Calculated properties

zincblende indium monophosphide in No. 216, gallium replacing phosphorus (Ga_P), net spin 2 μB at charge 0 and 1 μB at charge -1 by DD-r2SCAN + one-dimensional multiphonon theory with HSE06 coupling (remark: the spin is unsure; the carrier changes its orbital on the way; from an extrapolated curve; other routes probably dominate; such values missed their lab check badly, and real capture can be far faster) => direct NMP hole capture cross section, 300 K, charge state -1 6.9e-19 cm²
interstitial H at the Σ5(210)[001] STGB in CsCl-type NiAl, 2.73 solute atoms per nm² by PBEsol + Landauer transport (remark: the same calculation in r2SCAN missed its lab check on pure metals' clean boundaries; may not be converged) => solute contribution to the specific grain boundary resistance 0.042 fΩ m², specific resistance 0.825 fΩ m², mean electron reflectance 45.7 %, Landauer–Büttiker conductance per unit area 0.5547 ×10¹⁵ S/m²
amorphous SiO₂ film surface with an areal OH density of 4.1/nm², reaction O-H* + Hf(NO3)4 → O-Hf(NO3)3* + HNO3 at a full inhibitor layer of bis(dimethylamino)dimethylsilane (bound by SiMe2(NMe2)2 + H* → SiC4H12N* + C2H7N; 2.1 per nm²), 1.45 nm² cell by rev-vdW-DF2//r2SCAN+rVV10 (remark: not checked against measurements; from a constrained structure, not a true saddle; one patch of a glass that a learned potential made; the slab has a lower form) => ΔETS (vs. separated reactants) 0.53 eV, activation barrier from the adsorbed state 0.98 eV, TS energy on the inhibited surface relative to that on the uninhibited surface, each at its best site 0.78 eV
cleavage of hydrogen from surface-bound (CH₃)₃CN, with CH₃C(CH₂)(CH₃)N and H both staying adsorbed, on TaSi₂(10-12) terminated by silicon by harmonic transition-state theory on RPBE//rev-vdW-DF2 (remark: the surface itself rearranges) => log10(kf/s⁻¹) at 200 °C -5.6, log10(kf/s⁻¹) at 300 °C -2.4, log10(kf/s⁻¹) at 400 °C -0.2, log10 of the reverse rate constant in s⁻¹ at 300 °C, per site at unit coverages -4.3
Cu₂O(100) with 5.6 bridging OH/nm² (model of native copper oxide), tetrakis(ethylmethylamido)hafnium adsorbed, 1.43 nm² cell by optB88-vdW//r2SCAN+rVV10 (remark: not checked against measurements) => adsorption energy for molecular (undissociated) adsorption, negative if favourable -1.51 eV
orthorhombic SrIrIn₄ in No. 51, r2SCAN structure, axes b < c < a by r2SCAN+SOC + Boltzmann transport with a constant mean free path (remark: the same calculation in r2SCAN missed its lab check) => Hall carrier concentration nH at 295 K (from the magnitude of the mean RH) 0.998 ×10²² cm⁻³, Hall mobility at 295 K normalized to a 1 nm mean free path 1.94 cm²/Vs
surface reaction CH₃NC(CH₃)NCH* + O* ⟶ CH₃NC(CH₃)NC* + OH* on the Cu(111) slab by harmonic transition-state theory on r2SCAN+rVV10//rev-vdW-DF2 (remark: the same calculation in rev-vdW-DF2 missed its lab check on barriers) => common logarithm of the rate constant of the forward reaction in s⁻¹ per site, at 200 °C and unit coverages 3.0, common logarithm of the rate constant of the forward reaction in s⁻¹ per site, at 300 °C and unit coverages 4.8, common logarithm of the rate constant of the forward reaction in s⁻¹ per site, at 400 °C and unit coverages 6.0, log10 of the reverse rate constant in s⁻¹ at 300 °C, per site at unit coverages 0.9
Zn/Zr co-substituted wurtzite GaN with cation-site fractions of 16.7% Zn and 16.7% Zr, stress-free, one quasi-random Ga32Zn8Zr8N48 cell by r2SCAN+rVV10 => unit-cell volume per cation site 24.09 Å^3, c/a ratio 1.596, internal parameter u averaged over the cell 0.3826
reaction of Ge(OH)F₂–OGe(OH)₃ (model compound for GeO₂) with HF and the H₃O⁺ ion that cleaves the Ge–O linkage in water, 3 further explicit waters, etchant at 1 mol/L, its parts already together, associative path by ωB97M-V/SMD//B3LYP-D4 (remark: this method missed its lab check) => electronic energy of the reactant complex relative to the isolated reactants -50.7 kJ mol⁻¹, TS1 electronic energy relative to infinitely separated reactants (Ge-F bond forming, H transferring) -50.9 kJ mol⁻¹, ΔE_elec of the first intermediate (adduct) vs. separated reactants -97.9 kJ mol⁻¹, electronic energy of transition state 2, where the germanium–oxygen bond forms, relative to infinitely separated reactants -64.3 kJ mol⁻¹, electronic energy of the second reaction intermediate (adduct) measured from the reactants at infinite separation -98.7 kJ mol⁻¹, TS3 electronic energy (H transfer, vs. free reactants) -96.3 kJ mol⁻¹
monoclinic gallium sesquioxide, lithium interstitial (Liᵢ), charge +1, atom: Ga with 6 O at 1.88 to 2.13 Å and 1 Li at 2.30 Å, 2.3 Å from the defect by r2SCAN ΔSCF (remark: such values missed their lab check, which had only other elements) => Ga 2p binding energy shift with respect to the corresponding site in the pristine bulk 0.64 eV, ΔEB(Ga 2p) relative to the perfect-crystal Ga site average 0.59 eV, Ga 2p initial-state CLS vs. the equivalent site in defect-free bulk 0.69 eV, core-hole screening component of the gallium 2p XPS chemical shift vs. the same crystallographic site in the defect-free crystal -0.05 eV
interstitial O₂ in amorphous Ga-Zn-O (Ga:Zn = 2:1), at a site beside a void where it rests at charge 0 as a triplet O2 molecule, with O bonded to no metal, and O bonded to Zn at 2.49 Å by DD-PBE0 (remark: a learned potential made the glass; not checked against measurements, and a related check on crystals missed; one site in one model) => (2-/0) charge transition level below the CBM 2.09 eV, (-/0) charge transition level below the CBM 2.20 eV, (2-/-) charge transition level below the CBM 1.98 eV
first transition state in the aqueous cleavage of the Si-N bond of Si(OSi(OH)3)(OH)2-NHSiH3 (a cluster model of nitride with silica on it) by H3PO4, 3 further explicit waters, etchant at 1 mol/L, associative path; at this point: Si-O forms by B3LYP-D4/C-PCM => Si–N distance to the leaving group 1.843 Å, magnitude of the imaginary wavenumber 44 cm^-1, length of the forming Si–O bond 2.757 Å, angle between the forming bond and the leaving-group bond 171 °
an extra Ru atom in amorphous Zn2SiO4, Fermi level at mid-gap by DD-PBE0 on r2SCAN geometries (remark: not checked against measurements; a learned potential made the glass) => energetically favored charge state 3 e
(110) silicon with a nitrided SiO₂ dielectric, N atom (bonded to 1 H at 1.01 Å and 2 Si at 1.69 to 1.71 Å; 0.3 Å into the amorphous SiO2 from the interface) in a stack by HSE06 (remark: one small model of the interface) => IAO atomic charge of nitrogen in the electronic ground state -1.04 e
amorphous Al₂O₃ film surface with an areal OH density of 7.2/nm², reaction [C2H5O]* + MoO2Cl2 → Cl* + [C2H5O]MoO2Cl at a full inhibitor layer of ethanol (bound by EtOH + OH* → C2H5O* + H2O; 5.4 per nm²), 1.11 nm² cell by r2SCAN+rVV10 (remark: not checked against measurements; one patch of a glass that a learned potential made; the separated products may be too high; the slab has a lower form) => reaction energy including product desorption, relative to the separated reactants -0.08 eV
gaseous Si(allyl)F3, name: (allyl)trifluorosilane by ωB97M-V without VV10//ωB97X-D3(BJ) (remark: not checked against measurements) => rotationally averaged electronic polarisability in the static limit 8.85 Å^3
gaseous [Hf(NEtMe)4]2 by PBE0-D3(BJ) => smallest Hf-N interatomic distance, central atom to ligand 2.038 Å, d_max(Hf-N), center to ligand 2.444 Å, IAO charge on the central Hf 1.37 e, net Bader charge on the Hf center 2.48 e, internuclear distance between the central atoms 3.690 Å
amorphous In2O3, O atom (bonded to 4 In; 3.10 Å from the defect) at interstitial H (charge -1; as a hydroxyl; nearest metals In at 2.6 Å, In at 2.7 Å, In at 3.0 Å, In at 3.1 Å and In at 3.2 Å) by r2SCAN (remark: such values missed their lab check; a learned potential made the glass; it may ionize in a larger cell; metals trap two of the electrons, and in HSE06 such forms are almost never as stable as charge +1; includes a lasting rearrangement of the glass) => oxygen-17 quadrupolar coupling C_Q 2.26 MHz, electric field gradient asymmetry parameter 0.54
tetragonal MoSi₂ (moly disilicide) in No. 139, C11b structure, under a constant hydrostatic pressure of 8 GPa, in shear on (110) along [1-11], other stresses relaxed, stress and strain counted from the hydrostatic state by PBEsol => τ_true at shear strain γ = 21% 31.3 GPa, τ_true at shear strain γ = 24.5% 32.4 GPa, τ_true at shear strain γ = 28% 32.0 GPa, τ_true at shear strain γ = 31.5% 28.8 GPa
solid Hf(C14H20NSi2)(NMe2) (C14H20NSi2 has SMILES C[Si](C)([N-][Si](C)(C)[c-]1cccc1)[c-]1cccc1), molecular crystal, space group P21/c, 4 formula units per primitive cell, hypothetical packing copied from the Zr analogue by rev-vdW-DF2 => density ρ 1.755 g/cm³, unique-axis cell parameter 26.846 Å
H-passivated Si₀.₇₅Ge₀.₂₅(001)-2×1, except at the reaction site, pseudomorphic to Si with −1.0% in-plane strain, reaction Si2H6(g) → SiH3* + SiH3* (dissociative adsorption; SiH3 goes to the Si atom and SiH3 to the Ge atom) at the two atoms of one dimer (bare Si and bare Ge), 2.36 nm² cell by rev-vdW-DF2//r2SCAN+rVV10 (remark: r2SCAN+rVV10 missed its lab check on barriers; one random arrangement of the alloy) => activation energy from the adsorbed state 0.73 eV, relative energy of the transition state (zero = separated reactants) 0.30 eV, activation energy for the back reaction 2.43 eV, overall energy barrier (largest rise from any state to a later one) 0.73 eV
perovskite compound SrTiO₃, (110) film at -1% biaxial strain, space group Imm2, pseudocubic axes a ≤ b, single domain at 0 K and fixed strain by r2SCAN+rVV10 with PBEsol's Born charges and ε∞ (remark: this method missed its lab check; a very soft mode makes the permittivity uncertain normal to the film; functionals disagree over twofold along one direction; functionals disagree on whether it's polar; the cell is polar, so this may be a frozen ferroelectric's response; omits the quantum motion that keeps real SrTiO3 non-polar) => isotropic average of the static dielectric tensor 730, static dielectric constant perpendicular to the film 1030, εa(0) 950, b-axis static k value 960, static permittivity εc 271
monoclinic HfO₂(001) film with TaN(001) top and bottom electrodes, Hf atom (bonded to 6 O at 2.01 to 2.30 Å; 3.1 Å into the monoclinic HfO2(001) from the electrode's outer plane) in a stack by r2SCAN ΔSCF (remark: atoms' shifts narrowly missed their lab check; one small model of the interface; the stack has a lower, rebuilt form; a final state screened by an electron from the metal, up to 1 eV under the poorly screened one; the oxide's binding energies are probably too high) => Fermi-referenced Hf 4f binding energy of the solid minus the vacuum-referenced value for HfF₄ gas -8.36 eV
Al_In + H near the interface of amorphous Al₂O₃ on amorphous In₃GaZn₂O₈, 2.3 Å into the amorphous In3GaZn2O8 from interface 1 by HSE06 (remark: one site in one model) => total spin magnetic moment (q = 0) 1 Bohr magnetons, max. Hirshfeld spin per atom (In, q = 0) 0.27 Bohr magnetons